K2BaMoWO8 in R3m
functional: TPSS
remark: doubtful: it includes the strain energy of another functional's geometry
energy of mixing from K2BaMo2O8 and K2BaW2O8 in the R-3m structure: 0.113 meV/atom